At the derived from r2SCAN and from AFQMC on cohesion (with the RPA's size correction) level, CaBe2(BO3)2 (space group P-1) shows a volume-normalised AFQMC cohesive energy of 0.672 eV/Å³. At the derived from r2SCAN and from AFQMC on cohesion (with the RPA's size correction) level, MgTeO4 (space group P2/c) shows a volume-normalised AFQMC cohesive energy of 0.389 eV/Å³.